Task: estimate the DFT (LDA) result for CoIr in P4/mmm (remark: doubtful: the cell and its end members may not have kept one structure).
Answer: energy of mixing from Ir and Co in the Fm-3m structure 0.907 meV/atom

Q: What does PET-OMat-S (machine-learned potential) give for Co3Ir in Pm-3m?
A: The energy of mixing from Ir and Co in the Fm-3m structure is 36.74 meV/atom.